DFT results

- Bi2ThO4F2 (I4/mmm): DFT (r2SCAN) net magnetization 0.0 μB per atom